{"formula": "CsNbN₂", "sg": "Fd3̄m", "xc": "hybrid DFT (HSE06)", "net magnetic moment μ [μ_B/atom]": 0.0}
{"formula": "SnTe", "sg": "R3̄m", "xc": "vdW-DF-cx", "net magnetic moment μ [μ_B/atom]": 0.0}
{"formula": "Na₂(NO₃)Cl", "sg": "P2/c", "xc": "r2SCAN+rVV10", "net magnetic moment μ [μ_B/atom]": 0.0}
{"formula": "Pb2(BO3)F", "sg": "Cm", "xc": "hybrid DFT (HSE06)", "net magnetic moment μ [μ_B/atom]": 0.0}
{"formula": "NaBi(CO₃)₂", "sg": "R3̄", "xc": "DFT (r2SCAN)", "net magnetic moment μ [μ_B/atom]": 0.0}
{"formula": "Ca₂RhAl", "sg": "R3m", "xc": "DFT (r2SCAN)", "net magnetic moment μ [μ_B/atom]": 0.0}
{"formula": "MgHfN2", "sg": "R-3m", "xc": "hybrid DFT (HSE06)", "net magnetic moment μ [μ_B/atom]": 0.0}
{"formula": "zinc-blende SnGe", "xc": "r2SCAN+rVV10", "net magnetic moment μ [μ_B/atom]": 0.0}
{"formula": "Ge₃Se₂Br₂", "sg": "P2₁", "xc": "r2SCAN+rVV10", "net magnetic moment μ [μ_B/atom]": 0.0}
{"formula": "PtZnSi", "sg": "P4/nmm", "xc": "DFT (r2SCAN)", "net magnetic moment μ [μ_B/atom]": 0.0}
{"formula": "vacancy-ordered double perovskite Cs₂TiBr₆", "xc": "DFT (r2SCAN)", "net magnetic moment μ [μ_B/atom]": 0.0}
{"formula": "AuPbSb", "sg": "P6₃mc", "xc": "r2SCAN+rVV10", "net magnetic moment μ [μ_B/atom]": 0.0}